{"formula": "amorphous SiO2 with 4.1 OH per nm²", "case": "MoCl5 adsorbed on a full inhibitor layer of (dimethylamino)trimethylsilane (bound by SiMe3(NMe2) + H* → SiC3H9* + C2H7N; 2.8 per nm²), 1.45 nm² cell, gas at 10 Pa", "xc": "transition-state theory on optB88-vdW//r2SCAN+rVV10", "remark": "not checked against measurements; one patch of a glass that a learned potential made; the slab has a lower form; with estimated vibrations", "log10 of the equilibrium site occupancy (fraction of sites) by the intact molecule at 400 °C, neglecting reactions": -7.9}